Computed values

| formula | functional | Hirshfeld charge on the W in the first product [e] | Ge-Cl distance (new bond in the second product) [Å] | Ge-Cl Mayer bond order (new bond in the second product) | Hirshfeld charge on the Ge in the second product [e] |
|---|---|---|---|---|---|
| gas-phase reaction between WOCl4 and GeH3 yielding WOCl3 and GeH3Cl by abstraction | ωB97X-D3(BJ) | 0.63 | 2.15 | 1.01 | 0.33 |